DFT results

r²SCAN+rVV10 gives Zn_5 on the Ru(0001) surface with θ_H = 1 ML in fcc hollows (lowest-energy flat-lying configuration) a shortest Zn-Zn distance in the cluster of 2.54 Å, a d_min to surface H of 2.02 Å, a sum of the Bader charges of the cluster atoms of 1.48 e, a cluster net spin magnetic moment from Hirshfeld analysis of 0.0 μ_B and an E_adh (vs. isolated cluster at its as-adsorbed geometry, positive if bound) of 5.41 eV.
r²SCAN+rVV10 predicts that Zn5/Ir(111) (lowest-energy 3D or upright configuration) has a shortest Zn-Zn distance in the cluster of 2.46 Å, a d_min to surface Ir of 2.53 Å, a sum of the Bader charges of the cluster atoms of 1.41 e, a cluster net spin magnetic moment from Hirshfeld analysis of 0.0 μ_B and an E_adh (vs. isolated cluster at its as-adsorbed geometry, positive if bound) of 9.61 eV.
r²SCAN+rVV10 predicts that Zn 6-mer on clean Ge(100) reconstructed p(2×2) with buckled dimers (lowest-energy flat-lying configuration) has a shortest Zn-Zn distance in the cluster of 2.43 Å, a d_min to surface Ge of 2.42 Å, a sum of the Bader charges of the cluster atoms of 1.17 e, a cluster net spin magnetic moment from Hirshfeld analysis of 0.0 μ_B and an E_adh (vs. isolated cluster at its as-adsorbed geometry, positive if bound) of 8.55 eV.
DFT-PBEsol gives a 3-atom Zn cluster on bare RuAl(110) (lowest flat-lying form) a shortest Zn-Zn distance in the cluster of 2.95 Å, a d_min to surface Ru of 2.43 Å, a sum of the Bader charges of the cluster atoms of 0.32 e, a cluster net spin magnetic moment from Hirshfeld analysis of 0.0 μ_B and an E_adh (vs. isolated cluster at its as-adsorbed geometry, positive if bound) of 6.01 eV.
RPBE predicts that a 3-atom Zn cluster on Co(0001) (lowest flat-lying form) has a shortest Zn-Zn distance in the cluster of 2.65 Å, a d_min to surface Co of 2.47 Å, a sum of the Bader charges of the cluster atoms of 0.34 e, a cluster net spin magnetic moment from Hirshfeld analysis of 0.0 μ_B and an E_adh (vs. isolated cluster at its as-adsorbed geometry, positive if bound) of 3.11 eV.
r²SCAN+rVV10 predicts that the Zn_3 cluster on a 1T-HfS2 monolayer (lowest-energy 3D or upright configuration) has a shortest Zn-Zn distance in the cluster of 2.39 Å, a d_min to surface S of 2.43 Å, a sum of the Bader charges of the cluster atoms of 0.88 e, a cluster net spin magnetic moment from Hirshfeld analysis of 0.5 μ_B and an E_adh (vs. isolated cluster at its as-adsorbed geometry, positive if bound) of 1.36 eV.
r²SCAN+rVV10 predicts that a 4-atom Zn cluster on CH3-terminated Si(111), with one CH3 per top-layer Si atom (lowest-energy 3D or upright configuration) has a shortest Zn-Zn distance in the cluster of 2.59 Å, a d_min to surface H of 3.16 Å, a sum of the Bader charges of the cluster atoms of 0.05 e, a cluster net spin magnetic moment from Hirshfeld analysis of 0.0 μ_B and an E_adh (vs. isolated cluster at its as-adsorbed geometry, positive if bound) of 0.32 eV.
r²SCAN+rVV10 gives a 4-atom Zn cluster on hydroxylated α-Al2O3(0001), with 15.3 bridging OH per nm² (lowest flat-lying form) (remark: the flat form isn't level) a shortest Zn-Zn distance in the cluster of 2.58 Å, a d_min to surface O of 2.24 Å, a sum of the Bader charges of the cluster atoms of 0.09 e, a cluster net spin magnetic moment from Hirshfeld analysis of 0.0 μ_B and an E_adh (vs. isolated cluster at its as-adsorbed geometry, positive if bound) of 1.11 eV.
r²SCAN+rVV10 gives a 6-atom Zn cluster on bare β-Si3N4(0001) (lowest heaped or upright form) (remark: the surface is metastable, as it has a lower form) a shortest Zn-Zn distance in the cluster of 2.39 Å, a d_min to surface N of 1.90 Å, a sum of the Bader charges of the cluster atoms of 2.14 e, a cluster net spin magnetic moment from Hirshfeld analysis of 0.0 μ_B and an E_adh (vs. isolated cluster at its as-adsorbed geometry, positive if bound) of 10.09 eV.
r²SCAN+rVV10 predicts that a 3-atom Zn cluster on Cu(111) (lowest flat-lying form) has a shortest Zn-Zn distance in the cluster of 2.59 Å, a d_min to surface Cu of 2.43 Å, a sum of the Bader charges of the cluster atoms of 0.38 e, a cluster net spin magnetic moment from Hirshfeld analysis of 0.0 μ_B and an E_adh (vs. isolated cluster at its as-adsorbed geometry, positive if bound) of 4.39 eV.
r²SCAN+rVV10 predicts that Zn_2/m-HfO2(-111) with 2.3 terminal OH/nm² and 2.3 bridging OH/nm² (lowest-energy 3D or upright configuration) (remark: the heaped form may be barely stable, or a saddle) has a shortest Zn-Zn distance in the cluster of 2.74 Å, a d_min to surface O of 2.93 Å, a sum of the Bader charges of the cluster atoms of 0.12 e, a cluster net spin magnetic moment from Hirshfeld analysis of 0.0 μ_B and an E_adh (vs. isolated cluster at its as-adsorbed geometry, positive if bound) of 0.49 eV.
DFT-PBEsol predicts that a 5-atom Zn cluster on θ-TaN(0001) terminated by one monolayer of NH in the next N positions (lowest-energy 3D or upright configuration) (remark: an idealized termination) has a shortest Zn-Zn distance in the cluster of 2.56 Å, a d_min to surface N of 2.02 Å, a sum of the Bader charges of the cluster atoms of 0.74 e, a cluster net spin magnetic moment from Hirshfeld analysis of 0.0 μ_B and an E_adh (vs. isolated cluster at its as-adsorbed geometry, positive if bound) of 1.39 eV.
r²SCAN+rVV10 predicts that Zn6/Ta(110) (lowest-energy 3D or upright configuration) has a shortest Zn-Zn distance in the cluster of 2.45 Å, a d_min to surface Ta of 2.64 Å, a sum of the Bader charges of the cluster atoms of -1.32 e, a cluster net spin magnetic moment from Hirshfeld analysis of 0.0 μ_B and an E_adh (vs. isolated cluster at its as-adsorbed geometry, positive if bound) of 10.06 eV.